| Crystal | Space group | Functional | Theoretical Eg [eV] |
|---|---|---|---|
| Zn₂Cd₃S₃Se₂ | Imm2 | HSE12 | 2.30 |